Mn2HgS3 in Imm2 was studied in DFT-PBE, where its net magnetic moment μ equals 1.67 μB/atom.
Within DFT-PBE, tetragonal TaSiAs in P4/nmm is found to have an average DOS within approximately ±0.4 eV of the Fermi level of 0.240 states/eV per atom.